Simulation summary

At the r2SCAN meta-GGA level, Bi1 La3 O6 in R-3, no. 148 shows a strongest Raman line of 292 cm-1, a strongest Raman line percent of area of 17, a strongest Raman line efficiency of 190 ×10⁻⁹ per cm per sr, a total Raman efficiency of 1100 ×10⁻⁹ per cm per sr and a mean electronic permittivity of 4.50.
According to r2SCAN meta-GGA, As4 Cd1 Si2 Zn1 in I-4, no. 82 has a strongest Raman line of 127 cm-1, a strongest Raman line percent of area of 26, a strongest Raman line efficiency of 1300 ×10⁻⁹ per cm per sr, a total Raman efficiency of 5100 ×10⁻⁹ per cm per sr and a mean electronic permittivity of 11.29.
According to r²SCAN+rVV10 and r²SCAN, Be1 Mg1 Te2 in I-42d, no. 122 has a strongest Raman line of 128 cm-1, a strongest Raman line percent of area of 37, a strongest Raman line efficiency of 220 ×10⁻⁹ per cm per sr, a total Raman efficiency of 600 ×10⁻⁹ per cm per sr and a mean electronic permittivity of 5.96.
According to r2SCAN meta-GGA, kalsilite KAlSiO4 in P31c, no. 159 has a strongest Raman line of 346 cm-1, a strongest Raman line percent of area of 66, a strongest Raman line efficiency of 29 ×10⁻⁹ per cm per sr, a total Raman efficiency of 44 ×10⁻⁹ per cm per sr and a mean electronic permittivity of 2.36.
At the r2SCAN meta-GGA level, Ba3Sc2MoO9 in P-3m1 shows a strongest Raman line of 781 cm-1, a strongest Raman line percent of area of 51, a strongest Raman line efficiency of 710 ×10⁻⁹ per cm per sr, a total Raman efficiency of 1400 ×10⁻⁹ per cm per sr and a mean electronic permittivity of 4.82.
According to r²SCAN+rVV10 and r²SCAN, F1 O2 P1 in P2_12_12_1, no. 19 has a strongest Raman line of 604 cm-1, a strongest Raman line percent of area of 33, a strongest Raman line efficiency of 58 ×10⁻⁹ per cm per sr, a total Raman efficiency of 180 ×10⁻⁹ per cm per sr and a mean electronic permittivity of 2.32.
At the r2SCAN meta-GGA level, Ca1 Ge4 O9 in C2, no. 5 shows a strongest Raman line of 569 cm-1, a strongest Raman line percent of area of 36, a strongest Raman line efficiency of 110 ×10⁻⁹ per cm per sr, a total Raman efficiency of 310 ×10⁻⁹ per cm per sr and a mean electronic permittivity of 3.27.
At the r2SCAN meta-GGA level, La1 Nb1 O4 in Cmc2_1, no. 36 shows a strongest Raman line of 275 cm-1, a strongest Raman line percent of area of 9, a strongest Raman line efficiency of 180 ×10⁻⁹ per cm per sr, a total Raman efficiency of 2100 ×10⁻⁹ per cm per sr and a mean electronic permittivity of 5.01.